First-principles data

vanadium(III) nitride (space group I41md, no. 109), (110) slab, 4.7 Å film | HSE (remark: doubtful: it includes the strain energy of another functional's geometry) | E_surf: 3.35 J/m^2
Sc4BBrCl4 (space group C2/m, no. 12), (010) slab, 7.1 Å film | HSE (remark: doubtful: it includes the strain energy of another functional's geometry) | E_surf: 0.92 J/m^2
BaMg2PtAu (space group I4mm, no. 107), (100) slab, 4.4 Å film | vdW-DF3-opt1 (remark: doubtful: it includes the strain energy of another functional's geometry) | E_surf: 0.90 J/m^2
ordered TaW4.5Mo0.5 (space group P-3m1, no. 164), (10-10) slab, 7.8 Å film | r²SCAN | E_surf: 3.73 J/m^2
LaPtBN (space group P4/nmm, no. 129), (100) slab, 5.7 Å film | PET-OMAD-S (machine-learned potential) | E_surf: 1.44 J/m^2
Sc4Ir3 (space group R-3m, no. 166), (0001) slab, 14.6 Å film | HSE (remark: doubtful: it includes the strain energy of another functional's geometry) | E_surf: 1.13 J/m^2
CaMn2Bi2 (space group P21/m, no. 11), (010) slab, 4.0 Å film | HSE (remark: not the ground state; doubtful: it includes the strain energy of another functional's geometry) | E_surf: 0.45 J/m^2
Ir6Zn5Ge (space group Cmmm, no. 65), (010) slab, 19.1 Å film | HSEsol (remark: doubtful: it includes the strain energy of another functional's geometry) | E_surf: 2.24 J/m^2
ScRhCuAl (space group F-43m, no. 216), (110) slab, 10.9 Å film | DFT-LDA (remark: doubtful: it includes the strain energy of another functional's geometry) | E_surf: 1.63 J/m^2
ZnSnBi2 (space group I-42d, no. 122), (110) slab, 4.6 Å film | GGA-PBEsol | E_surf: 0.37 J/m^2
MgNi2P2 (space group I4/mmm), (100) surface, 11.5 Å film | OFR2 (remark: doubtful: it includes the strain energy of another functional's geometry) | E_surf: 1.15 J/m^2
Sc2Ru3In (space group Cmmm, no. 65), (100) slab, 8.8 Å film | HSE (remark: doubtful: it includes the strain energy of another functional's geometry) | E_surf: 2.01 J/m^2
SrIn2Bi (space group Pmmn), (001) surface, 15.2 Å film | GGA-PBEsol | E_surf: 0.52 J/m^2
Sr3AuIn3Ge2 (space group P-62m), (10-10) surface, 13.0 Å film | PET-OMAD-S (machine-learned potential) | E_surf: 0.72 J/m^2
NaMoF6 (space group Fm-3m, no. 225), (001) slab, 4.2 Å film | r²SCAN+rVV10 (remark: doubtful: it includes the strain energy of another functional's geometry) | E_surf: 0.09 J/m^2
cristobalite-type germanium(IV) oxide (space group P41212, no. 92), (100) slab, 12.5 Å film | r²SCAN+rVV10 | E_surf: 0.68 J/m^2